Sc3TiMnP5 [R3m] was studied in r2SCAN+rVV10 (remark: the magnetic order is undecided), where its magnetization M equals 0.34 μ_B/atom.

Rh3Ir2O7 [P3] was studied in DFT (r2SCAN) (remark: the magnetic order is undecided), where its magnetization M equals 0.12 μ_B/atom.

Within DFT (r2SCAN), the (110) SnNbO3F surface [Pna2_1] is found to have an ionization potential (IP) of 6.07 eV.

Within DFT-PBEsol, the (101) surface of Ac2CoN2 [I4/mmm] is found to have an E_surf of 1.29 J m⁻².